DFT results

Cd₆Be₂Se₅Te₃ in P3m1, #156 by GAM (remark: doubtful: the gap is so narrow that the bands may be crossed or inverted) → theoretical smallest direct gap 0.096 eV
sodium calcium hafnium telluride Na₂CaHfTe₄ in P2/m, #10 by DD-PBE0 → theoretical smallest direct gap 0.955 eV
La2TaNbO8 in C2, -0.8% biaxial strain in the (100) plane by evGW0@r2SCAN → theoretical smallest direct gap 6.084 eV
cubic zinc selenide, starting from the R3m structure by HSE06 → theoretical smallest direct gap 2.471 eV [measured: band gap = 2.6 eV (cubic)]
ZnSnGePAs in P1, +2% biaxial strain in the (001) plane by HSE03+SOC → theoretical smallest direct gap 0.489 eV
gallium fluoride Ga₂F₃ in C2/m, #12, pressurized to 16 GPa by GLLB-SC → theoretical smallest direct gap 3.474 eV
C₇H₈N₄Te in P2₁, #4, (010)-plane biaxial strain: -1% by HISS → theoretical smallest direct gap 2.673 eV
C₆H₁₄N₈NiO₂ in P2₁/c, #14, pressurized to 4 GPa by HSE06 → theoretical smallest direct gap 2.936 eV
Cu4CdHgSn2Te8 in Amm2, at 8 GPa by r2SCAN (remark: doubtful: the gap is so narrow that the bands may be crossed or inverted) → theoretical smallest direct gap 0.134 eV
hexagonal tungsten disilicide in P6₂22, #180, +2% [0001] uniaxial strain by M06-2X → theoretical smallest direct gap 3.284 eV, median energy of the optical transitions 6.608 eV
gold(III) chloride in P2₁/c, #14 by OFR2 → theoretical smallest direct gap 1.314 eV
Hg2Cd3Te5 in R3m, on the lattice of Hg2Zn3Te5 by vdW-DF3-opt1 (remark: doubtful: the gap is so narrow that the bands may be crossed or inverted) → theoretical smallest direct gap 0.090 eV
C₁₀H₁₂N₂Se₄ in P1̄, #2 by r2SCAN+D3(BJ) → theoretical smallest direct gap 2.683 eV
SbGa₃Se₄Te₂ in Cm, #8, +0.8% [100] uniaxial strain by LDA → theoretical smallest direct gap 0.888 eV
LaSc₃As₄Se₄ in Pm, #6, +2.25% (010) biaxial strain, out-of-plane dimension fixed by HSE06 → theoretical smallest direct gap 0.979 eV, energy relative to the unstrained cell 10.81 meV/atom, mean in-plane stress, positive in tension 3.515 GPa
C₁₀H₁₄O₄Pt in P1̄, #2, pressurized to 6 GPa by DD-RSH-CAM → theoretical smallest direct gap 4.734 eV